DFT results

monoclinic Ti₇MnGe₄ (C2/m)
functional: DFT (LDA)
remark: doubtful: it includes the strain energy of another functional's geometry
ΔH_mix relative to Mn₂Ge (I4/mmm) and Ti₂Ge (I4/mmm): -66.26 meV per atom

monoclinic Ti₅Mn₃Ge₄ (C2/m)
functional: mBEEF
remark: doubtful: it includes the strain energy of another functional's geometry
ΔH_mix relative to Mn₂Ge (I4/mmm) and Ti₂Ge (I4/mmm): -139.6 meV per atom